C12H14CuO7P2 (C2/c) was studied in r2SCAN+rVV10, where its electrons per atom (filled shells, Cu 3d) equals 9.2, its band centre from the valence band top (filled shells, Cu 3d) equals -2.00 eV, its electrons per atom (filled shells, H 1s) equals 0.6, its band centre from the valence band top (filled shells, H 1s) equals -6.21 eV, its electrons per atom (filled shells, C 2p) equals 2.9 and its band centre from the valence band top (filled shells, C 2p) equals -4.51 eV.

Within r²SCAN, BaAu3Ga2 (Cmcm) is found to have an electrons per atom (filled shells, Ga 4p) of 2.6 and a band centre from the Fermi level (filled shells, Ga 4p) of -3.66 eV.

hexagonal Bi2PdZr6 (P-62m, #189) was studied in r²SCAN, where its electrons per atom (filled shells, Zr 4d) equals 3.1, its band centre from the Fermi level (filled shells, Zr 4d) equals -1.63 eV, its electrons per atom (filled shells, Pd 4d) equals 9.0, its band centre from the Fermi level (filled shells, Pd 4d) equals -4.22 eV, its electrons per atom (filled shells, Bi 6s) equals 1.6 and its band centre from the Fermi level (filled shells, Bi 6s) equals -11.77 eV.

Sr3BiFe2O9 (P-3m1) was studied in r2SCAN+U, where its electrons per atom (filled shells, O 2p) equals 5.2 and its band centre from the Fermi level (filled shells, O 2p) equals -2.87 eV.

Within r2SCAN+rVV10, monoclinic TaFeTe3 (P2_1/m, #11) is found to have an electrons per atom (filled shells, Te 5p) of 4.3 and a band centre from the valence band top (filled shells, Te 5p) of -3.11 eV.

monoclinic Zn3AuAgCu (P2_1/m, #11) was studied in r²SCAN, where its electrons per atom (filled shells, Zn 3d) equals 10 and its band centre from the Fermi level (filled shells, Zn 3d) equals -7.79 eV.

orthorhombic InBaF5 (Pmc2_1, #26) was studied in r²SCAN, where its electrons per atom (filled shells, Ba 5p) equals 5.9, its band centre from the valence band top (filled shells, Ba 5p) equals -8.70 eV, its electrons per atom (filled shells, In 5s) equals 0.4, its band centre from the valence band top (filled shells, In 5s) equals -4.53 eV, its electrons per atom (filled shells, In 5p) equals 0.5 and its band centre from the valence band top (filled shells, In 5p) equals -2.98 eV.

antifluorite potassium chloroplatinate was studied in r2SCAN+rVV10, where its electrons per atom (filled shells, K 3p) equals 6.0, its band centre from the valence band top (filled shells, K 3p) equals -11.57 eV, its electrons per atom (filled shells, Pt 5d) equals 8.0, its band centre from the valence band top (filled shells, Pt 5d) equals -3.30 eV, its electrons per atom (filled shells, Cl 3p) equals 5.4 and its band centre from the valence band top (filled shells, Cl 3p) equals -1.75 eV.

Within r2SCAN+rVV10, monoclinic C4H8B8N2 (C2/c, #15) is found to have an electrons per atom (filled shells, C 2p) of 2.8, a band centre from the valence band top (filled shells, C 2p) of -4.29 eV, an electrons per atom (filled shells, H 1s) of 0.9, a band centre from the valence band top (filled shells, H 1s) of -2.38 eV, an electrons per atom (filled shells, B 2p) of 2.1 and a band centre from the valence band top (filled shells, B 2p) of -2.47 eV.

Within r2SCAN+U, monoclinic Pu2Br3F2 (C2/m, #12) is found to have an electrons per atom (filled shells, F 2p) of 5.5 and a band centre from the valence band top (filled shells, F 2p) of -7.32 eV.

Within r²SCAN, orthorhombic MoVB3 (Cmcm, #63) is found to have an electrons per atom (filled shells, V 3d) of 3.9, a band centre from the Fermi level (filled shells, V 3d) of -2.75 eV, an electrons per atom (filled shells, Mo 4d) of 5.1, a band centre from the Fermi level (filled shells, Mo 4d) of -4.52 eV, an electrons per atom (filled shells, B 2p) of 2.5 and a band centre from the Fermi level (filled shells, B 2p) of -6.04 eV.

LaMoON2 (P21/c) was studied in r²SCAN, where its electrons per atom (filled shells, O 2p) equals 4.9, its band centre from the Fermi level (filled shells, O 2p) equals -4.62 eV, its electrons per atom (filled shells, N 2p) equals 3.9 and its band centre from the Fermi level (filled shells, N 2p) equals -4.05 eV.

tetragonal Rh6MoMg (P4/mmm, #123) was studied in r²SCAN, where its electrons per atom (filled shells, Mo 4d) equals 5.0, its band centre from the Fermi level (filled shells, Mo 4d) equals -3.32 eV, its electrons per atom (filled shells, Rh 4d) equals 8.3 and its band centre from the Fermi level (filled shells, Rh 4d) equals -2.79 eV.

Within r²SCAN, monoclinic RuAgF5 (C2/c, #15) is found to have an electrons per atom (filled shells, Ag 4d) of 9.9, a band centre from the valence band top (filled shells, Ag 4d) of -1.00 eV, an electrons per atom (filled shells, Ru 4d) of 5.6, a band centre from the valence band top (filled shells, Ru 4d) of -3.79 eV, an electrons per atom (filled shells, F 2p) of 5.5 and a band centre from the valence band top (filled shells, F 2p) of -4.87 eV.

monoclinic PuRb2S3 (C2/m, #12) was studied in r2SCAN+rVV10, where its electrons per atom (filled shells, Rb 4p) equals 6.0, its band centre from the valence band top (filled shells, Rb 4p) equals -10.33 eV, its electrons per atom (filled shells, Pu 6d) equals 2.4, its electrons per atom (filled shells, Pu 5f) equals 5.0, its band centre from the valence band top (filled shells, Pu 5f) equals -1.22 eV and its electrons per atom (filled shells, S 3p) equals 4.8.

triclinic Zr7CeO16 (P1, #1) was studied in r²SCAN, where its electrons per atom (filled shells, O 2p) equals 4.9 and its band centre from the valence band top (filled shells, O 2p) equals -2.15 eV.